formula  space group  case  theory  remark  result  measured
Ca2ZrTiO6  P4/mmm  -  HSEsol  -  theoretical smallest direct gap 3.550 eV  -
PtBi (platinum monobismuthide)  P6_3/mmc  on the lattice of MnBi  DFT-LDA  -  density of states within about 0.2 eV of the Fermi level 0.445 states/eV per atom; mean Fermi velocity 8.932 10⁵ m/s  -
Ag2PdSn  Pm  +1.6% uniaxial strain along [100]  GGA-PBE  -  lattice constant a 5.317 Å; lattice constant b 4.739 Å; lattice constant c 5.839 Å; density 9.953 g/cm³; mean distance to the nearest neighbour 2.832 Å; shortest distance from Ag to its first shell of neighbours 2.862 Å  -
Li3CaMnP3  R-3  -  PET-OMat-S (machine-learned potential)  without LO-TO splitting  highest zone-center phonon frequency 418 cm⁻¹  -
Mg7 Ta1  Fm-3m  +1% uniaxial strain along [001]  MACE-MPA-0 (machine-learned potential)  -  energy relative to the unstrained cell 0.185 meV/atom; uniaxial stress, positive in tension 0.289 GPa  -
Ta6 W1  Fmmm  -  r2SCAN+rVV10  -  density of states within about 0.2 eV of the Fermi level 1.119 states/eV per atom  -
AlAs (aluminum arsenide)  -  -1.5% biaxial strain in the (001) plane  PET-OMat-S+D3(BJ) (machine-learned potential)  -  energy relative to the unstrained cell 3.642 meV/atom; mean in-plane stress, positive in tension -1.695 GPa  -
Fe2 Mn1  P-3m1  -4.5% biaxial strain in the (0001) plane  r²SCAN  -  lowest optical phonon at the zone centre (negative if imaginary) 161.2 cm⁻¹  -
diamond (carbon)  -  -  HSE  -  theoretical smallest direct gap 7.107 eV  smallest direct gap = 7.3 eV (diamond, Γ25'v to Γ15c)
SnSi3  Fmm2  +0.75% biaxial strain in the (010) plane  GGA-PBEsol  -  lattice constant a 4.052 Å; lattice constant b 9.548 Å; lattice constant c 10.24 Å; density 3.405 g/cm³; mean distance to the nearest neighbour 2.422 Å; shortest distance from Sn to its first shell of neighbours 2.559 Å  -
Al2 As1 P1  P3m1  +3.6% biaxial strain in the (0001) plane, other dimensions held  PBEsol+D3(BJ)  -  theoretical band gap 1.44 eV  -
NbV4MoC6  P-6m2  -  PET-OMat-S (machine-learned potential)  -  bulk modulus 309 GPa  -
YScAl2O6  P-3m1  -  GGA-PBE  -  lattice constant a 3.359 Å; lattice constant c 11.57 Å; density 4.169 g/cm³; mean distance to the nearest neighbour 1.939 Å  -
Mg3Zn5O8  Pm  Pm order with 46% unlike pairs  GGA-PBEsol  -  theoretical smallest direct gap 1.454 eV  -
Ag5 In1 O6 P1  P312  on the lattice of Ag5InAsO6  DFT-LDA  -  density of states within about 0.4 eV of the Fermi level 0.159 states/eV per atom  -
Ba1 Nb2 O6 Sr1  P4/mmm  -  GGA-PBE  -  density 6.126 g/cm³; mean distance to the nearest neighbour 2.206 Å; lattice constant a 4.096 Å; lattice constant c 8.189 Å; mean distance from the Nb site to its 6 nearest neighbours 2.048 Å  -